Computed values

We ran r²SCAN on Sr2AgZn in Fm-3m and found that its N(E) within ~0.2 eV of E_F is 0.802 states/eV per atom, its Fermi-surface average of v_F is 5.443 10⁵ m/s, its isotropically averaged Drude plasma energy is 5.149 eV and its ρ_0λ averaged over transport directions is 12.01 10⁻¹⁶ Ω m².

When Co2NiAl in P4/mmm (-3% uniaxial deformation along [110]) is calculated with mBEEF, the N(E) within ~0.2 eV of E_F is 0.481 states/eV per atom, the Fermi-surface average of v_F is 3.090 10⁵ m/s, the spin polarisation near the Fermi level is -54.14 %, the largest atomic spin magnetic moment is 1.593 μ_B, the strain energy per atom is 12.75 meV/atom and the uniaxial stress (+ tensile, − compressive) is -12.55 GPa.

We ran PBEsol on NbVTa2 in Fm-3m (lattice fixed to that of NbVMo2) and found that its N(E) within ~0.2 eV of E_F is 1.377 states/eV per atom, its Fermi-surface average of v_F is 5.058 10⁵ m/s, its isotropically averaged Drude plasma energy is 8.801 eV and its ρ_0λ averaged over transport directions is 3.819 10⁻¹⁶ Ω m².

When BaRh2Zn3 in P6/mmm is calculated with HSE06, the N(E) within ~0.2 eV of E_F is 0.179 states/eV per atom.

We ran optB86b-vdW on BaYTe2 in P4/mmm and found that its N(E) within ~0.2 eV of E_F is 0.464 states/eV per atom and its Fermi-surface average of v_F is 5.902 10⁵ m/s.

We ran PBEsol on LaPdGa2Si in I4mm and found that its N(E) within ~0.2 eV of E_F is 0.328 states/eV per atom, its arithmetic mean of the Voigt and Reuss shear moduli is 46.51 GPa, its E_Hill is 120.6 GPa, its elastic stiffness constant C11 is 143.4 GPa, its elastic stiffness constant C12 is 71.48 GPa and its elastic stiffness constant C13 is 77.92 GPa.

When cobalt monosilicide (CoSi) in P63/mmc is calculated with PBEsol, the N(E) within ~0.2 eV of E_F is 0.490 states/eV per atom, the Fermi-surface average of v_F is 5.412 10⁵ m/s, the arithmetic mean of the Voigt and Reuss shear moduli is 46.88 GPa, the E_Hill is 130.4 GPa, the ΔE (vs. P213 phase) is 279.9 meV/atom and the Poisson's ratio (Voigt–Reuss–Hill average) is 0.391.

We ran BLYP on CdPtSn2O6 in Cmmm and found that its N(E) within ~0.2 eV of E_F is 0.101 states/eV per atom.

We ran r²SCAN on CaZnSn in P63mc (external pressure of 0.5 GPa) and found that its N(E) within ~0.2 eV of E_F is 0.086 states/eV per atom.

We ran HSEsol on NdPdGa6 in P4/mmm and found that its N(E) within ~0.2 eV of E_F is 0.504 states/eV per atom, its spin polarisation near the Fermi level is 48.21 % and its largest atomic spin magnetic moment is 3.492 μ_B.

We ran LDA on YAgZnAl2 in I4mm and found that its N(E) within ~0.2 eV of E_F is 0.415 states/eV per atom.

When Nb2Ru5Ir in Amm2 (lattice fixed to that of V2Ru5Ir) is calculated with r2SCAN+D3(BJ)-ATM, the N(E) within ~0.2 eV of E_F is 1.109 states/eV per atom.

When CdZnSn in P63mc (lattice fixed to that of MgZnSn) is calculated with r²SCAN, the N(E) within ~0.2 eV of E_F is 0.321 states/eV per atom, the isotropically averaged Drude plasma energy is 6.700 eV, the ω_p (basal plane) is 6.940 eV, the c-axis Drude plasma frequency is 6.192 eV, the ρ_0λ averaged over transport directions is 11.66 10⁻¹⁶ Ω m² and the ρλ figure of merit for basal-plane transport is 10.74 10⁻¹⁶ Ω m².

We ran optB88-vdW on BaAgGa6 in P4/mmm and found that its N(E) within ~0.2 eV of E_F is 0.322 states/eV per atom.

We ran HSE06 on YRhCuSi2 in I-4m2 (lattice fixed to that of YAuCuSi2) and found that its N(E) within ~0.2 eV of E_F is 0.519 states/eV per atom.

When Zr4P2Se3S in Pm (uniaxial strain ∥ [100]: -2.25%, transverse dimensions constant) is calculated with HSE06+D3(BJ) (remark: doubtful), the N(E) within ~0.2 eV of E_F is 0.258 states/eV per atom.

When Ti2ZrVGe2 in P-4m2 (under biaxial strain of -1% in the (001) plane) is calculated with r²SCAN, the N(E) within ~0.2 eV of E_F is 0.837 states/eV per atom.

We ran HSEsol+SOC on Cu2Ag5 in C2/m and found that its N(E) within ~0.2 eV of E_F is 0.218 states/eV per atom.

When Fe3Co4Ge in P4/mmm (external pressure of 8 GPa) is calculated with AM05, the N(E) within ~0.2 eV of E_F is 0.836 states/eV per atom, the spin polarisation near the Fermi level is -55.55 % and the largest atomic spin magnetic moment is 2.701 μ_B.

We ran LAK on TaW3 in P4/mmm and found that its N(E) within ~0.2 eV of E_F is 0.325 states/eV per atom and its Fermi-surface average of v_F is 7.389 10⁵ m/s.

When CsRbO2Cl in Cm is calculated with SOGGA, the N(E) within ~0.2 eV of E_F is 1.820 states/eV per atom.

We ran r²SCAN on Ti2CoH2 in I4/mmm and found that its N(E) within ~0.2 eV of E_F is 0.516 states/eV per atom, its spin polarisation near the Fermi level is 56.77 % and its largest atomic spin magnetic moment is 1.391 μ_B.

When YZn6Sb in P4/mmm (lattice fixed to that of YPd6Sb) is calculated with r²SCAN, the N(E) within ~0.2 eV of E_F is 0.454 states/eV per atom.

When Bi2Te5 in C2/m is calculated with vdW-DF2, the N(E) within ~0.2 eV of E_F is 0.189 states/eV per atom.

When Ta2MoPd in Fm-3m is calculated with OFR2, the N(E) within ~0.2 eV of E_F is 1.043 states/eV per atom and the Fermi-surface average of v_F is 3.580 10⁵ m/s.

When V3N in P6322 (lattice fixed to that of Fe3N) is calculated with HSE06, the N(E) within ~0.2 eV of E_F is 0.671 states/eV per atom.

We ran LDA on PtSi2 in Fm-3m and found that its N(E) within ~0.2 eV of E_F is 0.300 states/eV per atom and its Fermi-surface average of v_F is 6.523 10⁵ m/s.

When RuTeF in P3m1 is calculated with r2SCAN+rVV10, the N(E) within ~0.2 eV of E_F is 0.641 states/eV per atom, the Fermi-surface average of v_F is 1.942 10⁵ m/s, the spin polarisation near the Fermi level is -100 % and the largest atomic spin magnetic moment is 0.955 μ_B.

When orthorhombic copper germanium selenide is calculated with SG4, the N(E) within ~0.2 eV of E_F is 0.152 states/eV per atom.

When TiAg5 in P4/mmm (lattice fixed to that of HfAg5) is calculated with r²SCAN, the N(E) within ~0.2 eV of E_F is 0.463 states/eV per atom, the spin polarisation near the Fermi level is 18.23 % and the largest atomic spin magnetic moment is 1.126 μ_B.

We ran r2SCAN+rVV10 on IrRh2Al3 in Cmmm and found that its N(E) within ~0.2 eV of E_F is 0.280 states/eV per atom.

When LaPdTe in P-6m2 is calculated with HSE12, the N(E) within ~0.2 eV of E_F is 0.598 states/eV per atom, the Fermi-surface average of v_F is 4.336 10⁵ m/s, the arithmetic mean of the Voigt and Reuss shear moduli is 40.70 GPa, the E_Hill is 105.2 GPa, the elastic stiffness constant C11 is 161.4 GPa and the elastic stiffness constant C12 is 89.37 GPa.